wurtzite GaN co-doped with Zn (12.5% of cation sites) and Ge (12.5% of cation sites), σ = 0, Ga$_{36}$Zn$_6$Ge$_6$N$_{48}$ SQS (one configuration), homogeneous P reversal, wurtzite → h-BN-like → inverted wurtzite by r2SCAN+rVV10 (remark: not checked against measurements) => switching barrier 451.5 meV per formula unit, energy of the reversed state relative to the start, with the dopants left in place -0.6 meV per formula unit, spontaneous polarization (half the charge switched along c) 134.3 μC/cm²
wurtzite ZnO co-doped with Li (16.7% of cation sites) and Al (16.7% of cation sites), zero stress, single Zn$_{32}$Li$_8$Al$_8$O$_{48}$ SQS, lowest-energy unconstrained switching path found, 48 f.u. reversed by DFT-PBEsol (remark: not checked against measurements) => switching barrier 41.6 meV per formula unit
HfO$_2$:(Ba,W) in the polar Pca2₁ phase, on 3.12% and 3.12% of cation sites respectively, zero external stress, single Hf$_{30}$BaWO$_{64}$ SQS cell, concerted ferroelectric switching via tetragonal geometry by DFT-PBEsol (remark: not checked against measurements; the tetragonal structure is distorted) => switching barrier 56.8 meV per formula unit, energy of the reversed state relative to the start, with the dopants left in place -10.4 meV per formula unit, spontaneous polarization (half the charge switched along c) 52.7 μC/cm²
Ag-doped polar orthorhombic Hf$_{0.5}$Zr$_{0.5}$O$_2$ (Pca2₁) with Ag on 6.25% of cation sites and charge-compensating vacancies on 4.69% of O sites, zero stress, single Hf$_{15}$Zr$_{15}$Ag$_2$O$_{61}$ SQS, lowest-energy unconstrained switching path found, 32 f.u. reversed by DFT (LDA) (remark: not checked against measurements; its saddle is one of uniform reversal) => switching barrier 14.1 meV per formula unit
polar orthorhombic (Pca21) ZrO2 with Sc on 12.5% of the cation sites and W on 6.25% of the cation sites, stress-free, one quasi-random Zr26Sc4W2O64 cell, uniform polarization reversal through the tetragonal structure by DFT-PBEsol (remark: not checked against measurements) => switching barrier 25.9 meV per formula unit, energy of the reversed state relative to the start, with the dopants left in place 0.0 meV per formula unit, spontaneous polarization (half the charge switched along c) 51.4 μC/cm²
Li-doped polar orthorhombic Hf$_{0.5}$Zr$_{0.5}$O$_2$ (Pca2₁) with Li on 6.25% of cation sites and charge-compensating vacancies on 4.69% of O sites, zero external stress, single Hf$_{15}$Zr$_{15}$Li$_2$O$_{61}$ SQS cell, concerted ferroelectric switching via tetragonal geometry by DFT-PBEsol (remark: not checked against measurements; the polar phase is strongly distorted) => switching barrier 15.2 meV per formula unit, energy of the reversed state relative to the start, with the dopants left in place 9.9 meV per formula unit, spontaneous polarization (half the charge switched along c) 38.9 μC/cm²
wurtzite GaN co-doped with Li (2.08% of cation sites) and Ti (4.17% of cation sites), zero stress, single Ga$_{45}$Ti$_2$LiN$_{48}$ SQS, lowest-energy unconstrained switching path found, 48 f.u. reversed by r2SCAN+rVV10 (remark: not checked against measurements) => switching barrier 111.8 meV per formula unit
polar orthorhombic (Pca21) Hf0.75Zr0.25O2 with Sc on 12.5% of the cation sites and compensating vacancies on 3.12% of the O sites, stress-free, one quasi-random Hf21Zr7Sc4O62 cell, uniform polarization reversal with oxygen crossing the cation planes, through Pbcm by DFT-PBEsol (remark: not checked against measurements) => switching barrier 182.3 meV per formula unit, energy of the reversed state relative to the start, with the dopants left in place 14.3 meV per formula unit, spontaneous polarization (half the charge switched along c) 72.6 μC/cm²
polar orthorhombic (Pca21) Hf0.5Zr0.5O2 with Y on 12.5% of the cation sites and F on 6.25% of the anion sites, stress-free, one quasi-random Hf14Zr14Y4O60F4 cell, uniform polarization reversal with oxygen crossing the cation planes, through Pbcm by DFT-PBEsol (remark: not checked against measurements) => switching barrier 144.6 meV per formula unit, energy of the reversed state relative to the start, with the dopants left in place 6.1 meV per formula unit, spontaneous polarization (half the charge switched along c) 63.9 μC/cm²
wurtzite GaN co-doped with Li (2.08% of cation sites) and Hf (4.17% of cation sites), σ = 0, Ga$_{45}$Hf$_2$LiN$_{48}$ SQS (one configuration), homogeneous P reversal, wurtzite → h-BN-like → inverted wurtzite by r2SCAN+rVV10 (remark: not checked against measurements) => switching barrier 414.1 meV per formula unit, energy of the reversed state relative to the start, with the dopants left in place -1.1 meV per formula unit, spontaneous polarization (half the charge switched along c) 131.7 μC/cm²
O-deficient orthorhombic Pca2_1 Hf$_{0.5}$Zr$_{0.5}$O$_2$ with uncompensated vacancies on 1.56% of the O sites, (111) film biaxially strained by 0%, one Hf$_{16}$Zr$_{16}$O$_{63}$ SQS, P reversal in 32 f.u., lowest path found, path unconstrained by DFT (LDA) (remark: not checked against measurements; a path that begins at a vacancy wasn't tried) => switching barrier 52.9 meV per formula unit
Sc-doped polar orthorhombic HfO$_2$ (Pca2₁) with Sc on 12.5% of cation sites and charge-compensating vacancies on 3.12% of O sites, (111) film biaxially strained by -2%, one Hf$_{28}$Sc$_4$O$_{62}$ SQS, P reversal in 32 f.u., lowest path found, path unconstrained by r2SCAN+rVV10 (remark: not checked against measurements) => switching barrier 30.4 meV per formula unit
Sc-doped polar orthorhombic Hf$_{0.25}$Zr$_{0.75}$O$_2$ (Pca2₁) with Sc on 6.25% of cation sites and charge-compensating vacancies on 1.56% of O sites, zero stress, one Zr$_{23}$Hf$_7$Sc$_2$O$_{63}$ SQS supercell, coherent switching, oxygen moving across the cation planes, Pbcm pathway by DFT-PBEsol (remark: not checked against measurements) => switching barrier 141.5 meV per formula unit, energy of the reversed state relative to the start, with the dopants left in place 1.5 meV per formula unit, spontaneous polarization (half the charge switched along c) 66.3 μC/cm²
wurtzite AlN co-doped with Ca (16.7% of cation sites) and Si (16.7% of cation sites), ε = -1% (biaxial), (0001) film, Al$_{32}$Ca$_8$Si$_8$N$_{48}$ SQS supercell, collective wurtzite-to-wurtzite inversion via the layered-hexagonal geometry by r2SCAN+rVV10 (remark: not checked against measurements) => switching barrier 536.9 meV per formula unit, energy of the reversed state relative to the start, with the dopants left in place -9.6 meV per formula unit, spontaneous polarization (half the charge switched along c) 132.1 μC/cm²
polar orthorhombic (Pca21) ZrO2 with La on 6.25% of the cation sites and compensating vacancies on 1.56% of the O sites, (111) film at +2% biaxial strain, one quasi-random Zr30La2O63 cell, lowest unconstrained path found for polarization reversal in 32 formula units by r2SCAN+rVV10 (remark: not checked against measurements) => switching barrier 32.4 meV per formula unit
w-Al$_{0.75}$Sc$_{0.25}$N with 6.25% Si and 2.08% compensating vacancies on the cation sublattice, (0001) film biaxially strained by -2%, one Al$_{32}$Sc$_{12}$Si$_3$N$_{48}$ SQS, P reversal in 48 f.u., lowest path found, path unconstrained by HSE06 on r2SCAN+rVV10 geometries (remark: not checked against measurements) => switching barrier 69.4 meV per formula unit
ZrO$_2$:(Sr,Mo) in the polar Pca2₁ phase, on 3.12% and 3.12% of cation sites respectively, zero external stress, single Zr$_{30}$SrMoO$_{64}$ SQS cell, concerted ferroelectric switching via tetragonal geometry by r2SCAN+rVV10 (remark: not checked against measurements) => switching barrier 25.5 meV per formula unit, energy of the reversed state relative to the start, with the dopants left in place -7.7 meV per formula unit, spontaneous polarization (half the charge switched along c) 52.0 μC/cm²
N-substituted o-HfO$_2$ (Pca2₁, polar) with N on 3.12% of anion sites and compensating vacancies on 1.56% of O sites, (111) film strained +2% biaxially, Hf$_{32}$O$_{61}$N$_2$ model cell, polarization reversed uniformly by way of the tetragonal structure by r2SCAN+rVV10 (remark: not checked against measurements; the tetragonal structure is distorted) => switching barrier 51.6 meV per formula unit, energy of the reversed state relative to the start, with the dopants left in place -0.1 meV per formula unit, spontaneous polarization (half the charge switched along c) 45.2 μC/cm², spontaneous polarization (normal to the film) 25.7 μC/cm²
Sn-substituted Pca2₁ Hf$_{0.5}$Zr$_{0.5}$O$_2$, 6.25% of cation sites, uniform switching through the tetragonal structure, (001) film, ε$_{biax}$ = -2%, one quasirandom Hf$_{15}$Zr$_{15}$Sn$_2$O$_{64}$ cell by HSE06 on r2SCAN+rVV10 geometries (remark: not checked against measurements) => switching barrier 60.1 meV per formula unit
Hf$_{0.5}$Zr$_{0.5}$O$_2$:(Ca,W) in the polar Pca2₁ phase, on 3.12% and 3.12% of cation sites respectively, zero stress, one Hf$_{15}$Zr$_{15}$CaWO$_{64}$ SQS supercell, coherent switching, oxygen moving across the cation planes, Pbcm pathway by r2SCAN+rVV10 (remark: not checked against measurements) => switching barrier 145.9 meV per formula unit, energy of the reversed state relative to the start, with the dopants left in place 1.4 meV per formula unit, spontaneous polarization (half the charge switched along c) 67.8 μC/cm²
wurtzite AlN co-doped with Mg (16.7% of cation sites) and Si (16.7% of cation sites), (0001) film biaxially strained by +1%, one Al$_{32}$Mg$_8$Si$_8$N$_{48}$ SQS, P reversal in 48 f.u., lowest path found, path unconstrained by r2SCAN+rVV10 (remark: not checked against measurements) => switching barrier 88.8 meV per formula unit
wurtzite Al$_{0.67}$Sc$_{0.33}$N carrying Si on the cation sublattice at 4.17% site occupancy and C on the anion sublattice at 4.17% site occupancy, σ = 0, Al$_{30}$Sc$_{16}$Si$_2$C$_2$N$_{46}$ SQS (one configuration), homogeneous P reversal, wurtzite → h-BN-like → inverted wurtzite by DFT (LDA) (remark: not checked against measurements) => switching barrier 70.1 meV per formula unit, energy of the reversed state relative to the start, with the dopants left in place 15.9 meV per formula unit, spontaneous polarization (half the charge switched along c) 106.9 μC/cm²
Lu-doped polar orthorhombic Hf$_{0.5}$Zr$_{0.5}$O$_2$ (Pca2₁) with Lu on 6.25% of cation sites and charge-compensating vacancies on 1.56% of O sites, (001) layer under equibiaxial strain of 0%, one Hf$_{15}$Zr$_{15}$Lu$_2$O$_{63}$ special quasi-random cell, domain-wall-free switching through Pbcm with oxygen displaced across the cation layers by r2SCAN+rVV10 (remark: not checked against measurements) => switching barrier 153.9 meV per formula unit, energy of the reversed state relative to the start, with the dopants left in place 3.0 meV per formula unit, spontaneous polarization (half the charge switched along c) 66.6 μC/cm²
Nd-doped polar orthorhombic ZrO$_2$ (Pca2₁) with Nd on 6.25% of cation sites and charge-compensating vacancies on 1.56% of O sites, uniform switching through the tetragonal structure, (001) film, ε$_{biax}$ = -2%, one quasirandom Zr$_{30}$Nd$_2$O$_{63}$ cell by DFT (r2SCAN) (remark: not checked against measurements) => switching barrier 42.3 meV per formula unit, energy of the reversed state relative to the start, with the dopants left in place 33.2 meV per formula unit, spontaneous polarization (half the charge switched along c) 50.4 μC/cm²